Task: estimate the DFT-PBEsol result for Cu₂Ag₄GaSi in R3̄m, rhombohedral.
Answer: DOS near EF (about ±0.2 eV) 0.283 states/eV per atom

Task: estimate the CHGNet 0.3.0 (machine-learned potential) result for bcc tungsten.
Answer: K0 264 GPa
Experimentally, W (Im-3m) has a bulk modulus of 311 GPa (bcc).